DFT results

OH/H-terminated Si0.5Ge0.5(100), OH on the dimer Si and H on the dimer Ge, alternating sides along the row, reaction O-H* + AlMe3 → O-AlMe2* + CH4 (first ligand exchange), slab model with a 1.22 nm² lateral cell
functional: transition-state theory on HSE06-D3(BJ)//r²SCAN+rVV10
remark: r2SCAN+rVV10 missed its lab check on barriers; one random arrangement of the alloy
log₁₀ of the first-order rate constant for reaction from the adsorbed state, in s⁻¹, at 100 °C: 6.2
log₁₀ of the first-order rate constant for reaction from the adsorbed state, in s⁻¹, at 200 °C: 7.7
log₁₀ of the first-order rate constant for reaction from the adsorbed state, in s⁻¹, at 300 °C: 8.7
log₁₀ of the first-order rate constant for reaction from the adsorbed state, in s⁻¹, at 400 °C: 9.4

amorphous HfO2 on amorphous InGa3Zn2O8, O vacancy (charge +2; 2.0 Å into the amorphous HfO2 from the interface; nearest its centre are O at 2.2 Å, O at 2.2 Å and Hf at 2.3 Å) in a stack
functional: PBEsol on HSE06 geometries
remark: atoms' shifts narrowly missed their lab check; one small model of the interface
defect-induced ΔEB(O 1s) (initial state, one atom 2.2 Å from the defect center, lower of 2 distinct values there): 0.43 eV
defect-induced O 1s BE shift without final-state effects (one atom 2.2 Å from the defect center, higher signed value of the 2 site types there): 0.61 eV
defect-induced initial-state Hf 4f core-level shift for one atom 2.3 Å from the defect center: 0.51 eV
defect-induced initial-state Hf 4f core-level shift for one atom 2.4 Å from the defect center: 0.32 eV
initial-state contribution to the defect-induced O 1s binding-energy shift ΔEB of an individual atom 2.5 Å from the defect center (algebraically 3rd highest of 3 distinct shifts at that distance): 0.37 eV
defect-induced initial-state O 1s binding-energy shift for one atom 2.5 Å from the defect center (2nd highest value among 3 site types at that distance): 0.50 eV

Zn-substituted wurtzite CaO (1 Zn replacing Ca, 16 formula units), relaxed to zero stress
functional: GGA-PBEsol
remark: not checked against measurements; the wurtzite cell's phonons weren't tested
energy relative to the rock-salt phase: 157.7 meV per formula unit

pristine GaN (10-10) facet, F atom (bonded to Xe) of intact adsorbed XeF2, adsorption density 1.01 nm⁻²
functional: r²SCAN+rVV10
remark: at best metastable, as a reacted form is lower
length of the F–Xe bond: 1.99 Å
height along the surface normal, measured from the adsorbate-free slab's topmost heavy atom: 3.6 Å

Ge-doped AlP (F-43m, 6.25% of P sites substituted, 1.5×10²¹ cm⁻³), neutral dopants on a regular lattice, r2SCAN cell of the dopant-free crystal, SOC off
functional: LAK on r²SCAN geometries
remark: not checked against measurements; its carriers are neither clearly free nor bound; the valence band edge is ill-defined
calculated mean energy of the Ge p level in the gap above the valence band edge: 0.12 eV
calculated bottom of the Ge p in-gap level, above E_VBM: -0.14 eV
calculated E_top(Ge p gap level) − E_VBM: 0.43 eV
occupancy f of the Ge-p gap level: 87 %
projected weight on Ge of the Ge p-orbital gap state: 34 %

amorphous Si3N4 substrate covered with NH2 at 4.3 per nm² and NH at 4.3 per nm², etch step (*N)Si(OH)3 + H2O(g) + H2O(g) → *NH + H2O(g) + Si(OH)4(g) (H2O breaking the last Si-N back bond, with a second H2O as the proton's relay; once the site has reacted with 2 H2O), initial coordination shell of the reacting Si: 3 O at 1.63, 1.64 and 1.64 Å plus 1 N at 1.71 Å, scissile bond 1.71 Å, supercell area 1.16 nm²
functional: HSE06-D3(BJ)//r²SCAN+rVV10
remark: not checked against measurements; its edge-sharing tetrahedra may be unusually reactive; one patch of a glass that a learned potential made; one site of one small amorphous model; the surface is metastable, as it has a lower form
E(separated products) − E(separated reactants): 0.67 eV
energy of the adsorbed products relative to the separated reactants: -1.08 eV
ΔE for desorbing both volatile reaction products: 1.75 eV

H2O2 on the clean bixbyite In2O3(111) surface, coverage 0.56 per nm², reacted: split into O2H (on In) and H (on O), 1 O-H bond opened
functional: ωB97M-V//r²SCAN+rVV10
remark: other products may be lower
ΔE_ads, reactive, from the gas phase (exothermic < 0): -2.25 eV

H2(ads) → 2 H(ads) on Si-terminated tetragonal MoSi2(112), Cl precoverage 8.1 nm⁻², slab area 1.24 × 10⁻¹⁴ cm² per cell
functional: optB88-vdW//rev-vdW-DF2
remark: the same calculation in rev-vdW-DF2 missed its lab check on clean surfaces' barriers; the layer has a lower arrangement that the search missed; the surface itself rearranges; counts from the reactant's rearranged layer; may include a further rebuilding of the surface; DFT didn't follow the whole path
transition-state level on the energy profile, with the gas-phase reactant as zero: 0.84 eV